First-principles data

Within r2SCAN ΔSCF on r2SCAN+rVV10 geometries, an F atom (bonded to Mo; F-Mo 1.84 Å; one of 2 alike) of intact adsorbed MoF6 on hydroxylated m-HfO2(001) at a bridging OH coverage of 7.6 nm⁻² (surface concentration Γ = 0.95 nm⁻²) (remark: its lab check passed, but had no case like this; at best metastable, as a reacted form is lower; less sure, as electrons probably drifted into a level that the hole pulls down) is found to have a F 1s core ionization energy (relative to the vacuum level of the surface with no adsorbate, calibrated using one experimental peak) of 690.23 eV.

An F atom (in C4F5; bonded to C, and to Si of the surface) of reacted octafluorocyclobutane (split into C4F5 (on N and Si) and 3 × F (on Si)) on beta-Si3N4 (0001) (clean surface) (surface concentration Γ = 0.67 nm⁻²) was studied in r2SCAN ΔSCF on r2SCAN+rVV10 geometries (remark: its lab check passed, but had no case like this; the surface is metastable, as it has a lower form; other products may be lower), where its F 1s core ionization energy (relative to the vacuum level of the surface with no adsorbate, calibrated using one experimental peak) equals 693.54 eV.